DFT results

- Ba₃Sr₂Sb₃ in P6₃/mcm, #193: DFT (PBEsol) density of states within about 0.4 eV of the Fermi level 0.466 states/eV per atom
- WRuCo₂ in P4/mmm, #123, Vac_Co[0], cell size N_atoms = 32: r2SCAN meta-GGA density of states within about 0.4 eV of the Fermi level 0.799 states/eV per atom
- Nb₃B₄ in C2/m, #12, F_B (9-fold site), sublattice concentration 1/20: r2SCAN+rVV10 density of states within about 0.4 eV of the Fermi level 0.282 states/eV per atom
- HfCuZn in P31m, #157, Mg_Zn, sublattice concentration 1/9: HSE06 hybrid DFT density of states within about 0.4 eV of the Fermi level 0.473 states/eV per atom
- CaCuSn in P31m, #157, Caᵢ[0], cell size N_atoms = 27: optPBE-vdW density of states within about 0.4 eV of the Fermi level 0.463 states/eV per atom
- spinel Yb₂MnS₄: HSE06 hybrid DFT density of states within about 0.4 eV of the Fermi level 0.004 states/eV per atom, largest spin moment on one atom 4.157 μB
- SrRh6Sn3As in P-6m2, neutral Rh vacancy (11-fold site), 33-atom cell: HSE12s density of states within about 0.4 eV of the Fermi level 0.335 states/eV per atom
- CeCuOS in P4/nmm, #129: r2SCAN meta-GGA density of states within about 0.4 eV of the Fermi level 0.671 states/eV per atom, spin polarisation near the Fermi level 98.01 %, largest spin moment on one atom 0.895 μB
- CrPtPd₆ in P4/mmm, #123, Vac_Pd[0] (site 2 of 2), cell size N_atoms = 32: r2SCAN meta-GGA density of states within about 0.4 eV of the Fermi level 1.203 states/eV per atom, spin polarisation near the Fermi level 38.68 %, largest spin moment on one atom 3.484 μB
- Pd4Si in Fdd2, Ge substituting for Si, 12.5% Ge: HSE12s (remark: doubtful: the cells may differ in a second way, such as a distortion that only some of them made, so their differences needn't come from the stated change) density of states within about 0.4 eV of the Fermi level 0.312 states/eV per atom
- Sr₂InSn in P2₁/m, #11, Ca_Sr (next to 4 In and 3 Sn), sublattice concentration 1/16: SOGGA density of states within about 0.4 eV of the Fermi level 0.561 states/eV per atom
- V₃Mo₅N₈ in P2/m, #10, Va_N[0] (site 2 of 4), cell size N_atoms = 32: HSE03 density of states within about 0.4 eV of the Fermi level 0.317 states/eV per atom
- Ca2CoIn8 in P4/mmm: r2SCAN meta-GGA density of states within about 0.4 eV of the Fermi level 0.437 states/eV per atom
- Ru₃CuAl₄ in Pmmm, #47: HSEsol density of states within about 0.4 eV of the Fermi level 0.174 states/eV per atom
- MnAl₁₂ in Im-3, #204, Au_Al, doped with 8.33% gold: SCAN+rVV10 density of states within about 0.4 eV of the Fermi level 0.409 states/eV per atom
- Ti8Si2C3N3 in P-3m1, Zr substituting for Ti (next to 6 N), 12.5% Zr: r2SCAN meta-GGA density of states within about 0.4 eV of the Fermi level 0.305 states/eV per atom
- Ti₅Rh₃ in P6₃/mcm, #193, Zr_Ti (8-fold site), sublattice concentration 1/20: SCAN density of states within about 0.4 eV of the Fermi level 1.048 states/eV per atom
- Ta₃Si₅C₈ in Pm, #6, Vac_Ta[0] (site 2 of 3), cell size N_atoms = 32: BEEF-vdW density of states within about 0.4 eV of the Fermi level 0.205 states/eV per atom
- Ru₂CoAl₃ in P4/mmm, #123, Vac_Ru[0], cell size N_atoms = 24: HISS density of states within about 0.4 eV of the Fermi level 0.300 states/eV per atom
- In₂GaAsSb₂ in F222, #22: HSE06 hybrid DFT density of states within about 0.4 eV of the Fermi level 0.328 states/eV per atom
- Y5Rh2Pd in Fmmm, neutral Rh interstitial, 32-atom cell: r2SCAN meta-GGA density of states within about 0.4 eV of the Fermi level 0.745 states/eV per atom
- δ-AuSn in P6₃/mmc, #194, Ga_Au, doped with 6.25% gallium: r2SCAN meta-GGA density of states within about 0.4 eV of the Fermi level 0.357 states/eV per atom
- Pd3Rh4PtAg4 in Cm: r2SCAN meta-GGA density of states within about 0.4 eV of the Fermi level 1.218 states/eV per atom, energy of mixing from RhPtAg and PdRhAg in the P2/m structure -2.933 meV/atom
- LaCuO3 in R-3c: WC density of states within about 0.4 eV of the Fermi level 0.272 states/eV per atom